1. Al1 N2 Sc1 (P4̄m2), +1% biaxial strain in the (001) plane: WC calculated smallest direct gap 2.788 eV
2. calcium oxide, +1.6% biaxial strain in the (111) plane, other dimensions held: HSE06 calculated smallest direct gap 5.656 eV [expt.: unstrained CaO (NaCl type, Fm-3m): smallest direct gap 6.88 eV (single crystal, 2 K, direct gap at X point)]
3. Ag2 Cl6 Pb1 Sr1 (R3̄), -0.75% uniaxial strain along [1-100]: HSE06 calculated smallest direct gap 4.885 eV, energy relative to the unstrained cell 0.093 meV/atom, uniaxial stress, positive in tension -0.135 GPa
4. B1 Ga1 P2 (P3m1), -1.5% biaxial strain in the (0001) plane: HSE06 calculated smallest direct gap 1.316 eV, energy relative to the unstrained cell 6.061 meV/atom, mean in-plane stress, positive in tension -4.226 GPa
5. B1 Ga3 N2 P2 (P4̄m2), on the lattice of Al3BN2P2: HSE06 calculated smallest direct gap 1.254 eV
6. Al2 Ge1 Mg1 N4 (I4̄2m), -1.5% biaxial strain in the (100) plane: MN15 calculated smallest direct gap 6.098 eV
7. Al1 As1 In1 P1 (R3m), +2% biaxial strain in the (0001) plane: HLE17 calculated smallest direct gap 1.324 eV
8. Cd1 In1 O4 Sc1 (R3m): vdW-DF3-opt1 calculated smallest direct gap 1.263 eV
9. Bi1 La1 O4 (I4₁/a), on the lattice of LaSbO4: MS-B86bl calculated smallest direct gap 1.556 eV
10. Ca3 O8 Sn2 Sr1 (Pm): r2SCAN0 calculated smallest direct gap 5.699 eV
11. Al4 Ga1 N5 (R3m), at 8 GPa: HSE06 calculated smallest direct gap 4.828 eV
12. Si2STe3 (Cm): HSE06+D3(BJ) calculated smallest direct gap 1.344 eV, hole mass (harmonic mean over directions) 0.988 m_e